formula & space group & system & theory & remark & ν at 50% cumulative κL [THz] & phonon mean-free-path threshold below which 50% of heat conduction occurs [nm] \\
\hline
wurtzite InN & P63mc & Y on In's site, neutral, 1e20 defects/cm³, 300 K, relaxation-time approximation & PBEsol (partly with r2SCAN force constants) + T-matrix and Boltzmann transport & the same calculation in r2SCAN missed its lab check; the host's gap nearly or wholly closes in this functional & 2.2 & 210 \\
β-gallium oxide & No. 12 & Mn_Ga, Ga octahedral site, q=+1, 3 unpaired spins, no phonon scattering by free carriers, 1E20 cm-3, T=300 K, relaxation-time approx. & HSE06 (partly with r2SCAN force constants) + T-matrix and Boltzmann transport & the same calculation in r2SCAN missed its lab check on dopants that give free carriers; the defect's scattering is probably a little low; leaves out scattering by the defect's spin or reorientation & 2.2 & 77 \\
diamond-cubic Ge & Fd-3m & Ta on Ge's site, charge +1, Ta relaxed off the site, like an interstitial beside a vacancy, no free-carrier scattering, 1e20 defects/cm³, 300 K, relaxation-time approximation & PBEsol (partly with r2SCAN force constants) + T-matrix and Boltzmann transport & the same calculation in r2SCAN missed its lab check on dopants that give free carriers; from a small supercell, whose images affect the defect strongly; the host's gap nearly or wholly closes in this functional; the force constants are rough; sensitive to a small gap between the defect's levels & 0.60 & 1300 \\
B1 magnesium oxide & - & Pd_Mg, +2 charge state, 1 × 10²⁰ defects per cm³, at 300 K within the relaxation time approximation, excluding scattering by free carriers & PBEsol (partly with r2SCAN force constants) + T-matrix and Boltzmann transport & the same calculation in r2SCAN missed its lab check on dopants that give free carriers; the defect's scattering is probably a little low & 6.1 & 24 \\
diamond cubic silicon & No. 227 & Br_Si, net charge +2, 1 unpaired e⁻, 1E20 defects/cc, temperature 300 K, relaxation-time approx., free-carrier scattering omitted & HSE06 (partly with r2SCAN force constants) + T-matrix and Boltzmann transport & the same calculation in r2SCAN missed its lab check on dopants that give free carriers; leaves out scattering by the defect's spin or reorientation; from a small supercell, whose images affect the defect strongly; rough, as an atom is too loosely held to be harmonic & 1.3 & 440 \\
bixbyite indium oxide & No. 206 & Cd_In, C2 site of the In sublattice, net charge -1, 1x10^20 defects per cm^3, RTA solution at 300 K, ignoring scattering by free electrons and holes & r2SCAN + T-matrix and Boltzmann transport & this method missed its lab check on dopants that give free carriers; the defect's scattering is probably a little low & 1.5 & 120 \\
cubic aluminum phosphide & - & Cr_Al, within the relaxation time approximation at 300 K, 1 × 10^20 defects per cm^3, each with charge +1 and 2 unpaired electrons, no scattering by free carriers & r2SCAN + T-matrix and Boltzmann transport & this method missed its lab check on dopants that give free carriers; the defect's scattering is probably a little low; leaves out scattering by the defect's spin or reorientation & 2.5 & 300 \\